Simulation summary

MS-B86bl run on InAl3As2Sb2 (space group P-4m2) finished: calculated largest spacing between adjacent energy levels near the Fermi level = 1.247 eV, calculated energy gap between occupied and unoccupied states = 1.247 eV
hybrid DFT (HSE06) run on BaCuBiTe3 (space group P-1), Pb substituting for Bi (Pb_Bi), 1 out of 6 finished: calculated largest spacing between adjacent energy levels near the Fermi level = 1.242 eV, calculated energy gap between occupied and unoccupied states = 0.000 eV